First-principles data

optPBE-vdW predicts that a Cd-for-Cu substitution in Zr2CuS4 (space group I4_1/amd) (1 of 4 replaced) has a substitutional energy of 0.47 eV.
r2SCAN meta-GGA predicts that a neutral Ga-on-Ti antisite (site 2 of 3) in Ti5VGa6 (space group Immm) (36-atom cell) has a D(E) averaged from about 0.4 eV below to about 0.4 eV above E_F of 0.585 states/eV per atom.
MACE-MPA-0 (machine-learned potential) predicts that a P-for-B substitution in Ru7B3 (space group P6_3mc) (1 of 12 replaced) has a substitutional energy of -0.40 eV.
HSE06 hybrid DFT gives a vanadium-for-Ru substitution in modified-fluorite ruthenium dioxide (1 of 8 replaced) a D(E) averaged from about 0.4 eV below to about 0.4 eV above E_F of 0.321 states/eV per atom.
HSE06 hybrid DFT predicts that an Au-for-Pt substitution (site 1 of 3) in Yb3Pt4 (space group R-3) (1 of 16 replaced) (remark: doubtful: it includes the strain energy of another functional's geometry) has a substitutional energy of 0.23 eV.
MEAM (force field) predicts that the (0001) facet of Fe4Co3 (space group R-3m) (17.0 Å slab) has a surface formation energy of 2.60 J/m².
DFT-LDA gives Hf substituting for Ga in Ga2S2Te (space group I41md) (1 in 16) (remark: doubtful: the moment doesn't fit the electron count, so bands are partly filled on this k-mesh) a calculated width of the largest electronic gap close to E_F of 1.604 eV and a calculated energy gap between occupied and unoccupied states of 0.000 eV.
HSE06 hybrid DFT gives TaVO5 (space group Pnma) a calculated width of the largest electronic gap close to E_F of 3.337 eV and a calculated energy gap between occupied and unoccupied states of 3.337 eV.
HSE06 hybrid DFT gives O substituting for N in KCN (space group Pmmn) (1 in 8) a calculated width of the largest electronic gap close to E_F of 4.569 eV, a calculated energy gap between occupied and unoccupied states of 1.885 eV, a net magnetic moment of the simulation cell (spin only) of 1 μB and a highest spin magnetic moment among all atomic sites of 0.187 μB.
DFT-LDA gives a Pb-for-Al substitution in Ga3AlBAs5 (space group Imm2) (1 of 5 replaced) a calculated width of the largest electronic gap close to E_F of 0.443 eV and a calculated energy gap between occupied and unoccupied states of 0.000 eV.
r2SCAN+SOC gives the (10-10) facet of La3Au2Ag3 (space group P-62m) (12.9 Å slab) (remark: doubtful: it includes the strain energy of another functional's geometry) a surface formation energy of 1.16 J/m².
HSE06 hybrid DFT gives the (11-20) facet of BaLaTe2 (space group R-3m) (4.6 Å slab) a work function of 2.39 eV.
HISS gives a Ti-for-Sc substitution in MgScCrS4 (space group Imma) (1 of 4 replaced) (remark: doubtful) a calculated width of the largest electronic gap close to E_F of 2.616 eV.
MS0 predicts that Ca2Pb2Te3S (space group I4/mmm) has a m_e* of 0.13 m0.
r2SCAN+SOC gives MoRh2 (space group Pnma) (remark: doubtful: it includes the strain energy of another functional's geometry) an E_f of -0.26 eV per atom.
PBEsol+DMFT gives neutral B at an interstitial site in Mo5Cr3N8 (space group Pmm2) (simulation box of 32 atoms) a largest long-lived d-shell local moment in the paramagnetic state of 0.900 μB and a max. d-shell μ_inst of 2.115 μB.
HSE06 hybrid DFT gives In5P2Sb3 (space group Immm) a D(E) averaged from about 0.2 eV below to about 0.2 eV above E_F of 0.432 states/eV per atom.
HSE06 hybrid DFT predicts that a slab model of the (010) surface of W2Ga2Al7 (roughly 12 angstroms thick, using the ordered phase's crystallographic axes, outermost gallium atoms replaced by indium) has a calculated band gap of 0.00 eV.
HSE06 hybrid DFT predicts that the (010) facet of magnesium sesquicarbide (space group C2/m) (9.3 Å slab) has a surface formation energy of 0.73 J/m².
r2SCAN+D3(BJ)-ATM predicts that Sc4ZnN3 (space group P6_3/mmc) has a D(E) averaged from about 0.4 eV below to about 0.4 eV above E_F of 0.359 states/eV per atom.
DFT (PBEsol) gives the (010) facet of V3C2 (space group Cmcm) (18.6 Å slab) a D(E) averaged from about 0.2 eV below to about 0.2 eV above E_F of 0.562 states/eV per atom.
r2SCAN meta-GGA predicts that SrBeSbH (space group P3m1) has an atomic volume of 19.2 Å³/atom.
SevenNet-0 (machine-learned potential) predicts that a neutral vacancy on the In sublattice (next to 2 Hg and 4 Te) in In4HgTe3 (space group P2/c) (32-atom cell, chemical potentials of the pure elements) has an E_form of 0.21 eV.
r2SCAN+SOC predicts that the (100) surface of HfAgGe2 (space group P4/nmm) (9.6 Å film) has a calculated band gap of 0.00 eV.
DFT (PBEsol) predicts that tetratantalum hafnium pentacarbide (space group I4/mmm) has an E_f of -0.75 eV per atom.
DFT-LDA gives a Co-for-Ge substitution in chalcopyrite-type zinc germanium phosphide (1 of 8 replaced) (remark: doubtful: the moment doesn't fit the electron count, so bands are partly filled on this k-mesh) a net magnetic moment of the simulation cell (spin only) of 0.780 μB and a highest spin magnetic moment among all atomic sites of 0.468 μB.
HSE06 hybrid DFT gives Al2InGaN4 (space group I-4) (remark: doubtful: it includes the strain energy of another functional's geometry) a mixing energy relative to In3GaN4 and Al3GaN4 in the I-42m structure of 21.54 meV per atom.
DFT (PBEsol) gives a N-for-C substitution (site 2 of 4) in NbTi5C6 (space group P2/m) (1 of 24 replaced) a D(E) averaged from about 0.4 eV below to about 0.4 eV above E_F of 0.235 states/eV per atom.
DFT-LDA predicts that a Ge-for-Mg substitution in hexagonal magnesium diboride (1 of 8 replaced) has a substitutional energy of 1.95 eV.
HSE06 hybrid DFT predicts that Pd7AlGe2 (space group I4/mmm) (remark: doubtful: it includes the strain energy of another functional's geometry) has an E_f of -0.72 eV per atom.
HSE06 hybrid DFT predicts that a Cd-for-In substitution in InBiTe2 (space group R3m) (1 of 7 replaced) has a substitutional energy of 0.57 eV.
r2SCAN meta-GGA gives TiHfNbC3 (space group I4mm) a D(E) averaged from about 0.2 eV below to about 0.2 eV above E_F of 0.238 states/eV per atom.